Calculated properties

* CoNiAl2 (P4/mmm, #123): r²SCAN cell parameter a 2.825 Å, cell length c 5.754 Å, theoretical density 6.203 g/cm³, avg. NN distance r_NN 2.457 Å, shortest interatomic distance d_min 2.451 Å
* beta-tin(IV) nitride, substitutional C impurity at the N site (C_{N}) (site 2 of 2), 1 out of 16: RPBE cell spin magnetic moment 1 μB, largest single-site spin moment (m_max) 0.789 μB
* SnSSe (P3m1), sheet, 1 layer: r2SCAN+D3(BJ) (remark: doubtful) valence band maximum below the vacuum level 6.30 eV
* hcp Zn (P63/mmc): PBEsol ρ_0λ along c 7.575 10⁻¹⁶ Ω m²
* MgZnSe2 (R3m, #160), (11-20)-oriented surface, 4.1 Å thick: MACE-MPA-0 (machine-learned potential) γ_surf 0.30 J/m^2
* MgSiN2 (P3m1), (11-20) surface, 6.2 Å film: r²SCAN electron affinity (EA) 2.83 eV
* titanium (Fm-3m, #225), (001)-oriented surface, 10.3 Å thick: PBE avg. NN distance r_NN 2.803 Å, geometric slab thickness excluding atomic radii 7.999 Å, shortest interatomic distance d_min 2.778 Å
* SnSiO4 (Cmmm, #65): PBE0 calculated width of the largest electronic gap close to E_F 4.393 eV, calculated occupied-unoccupied gap 4.393 eV
* Mn2SiGe (P21, #4), (100)-oriented surface, 13.8 Å thick: LDA magnetization M 0.68 μ_B/atom
* zeta′-Ag2Ga, substitutional Sn impurity at the Ga site (Sn_{Ga}) (site 1 of 2), 1 out of 9: PET-MAD-S 1.6 (machine-learned potential) substitution energy E_sub 0.34 eV
* stishovite (SiO2) (P42/mnm), (001) surface, 4.0 Å film: PBE+D3(BJ) (remark: doubtful: it includes the strain energy of another functional's geometry) γ_surf 3.49 J/m^2; vs measured: SiO2 (amorphous): mean surface energy 0.26 J/m² (296 K, total surface energy, anhydrous, heat of solution)
* NiCu (C2/m, #12), (110)-oriented surface, 4.7 Å thick: PBEsol γ_surf 2.50 J/m^2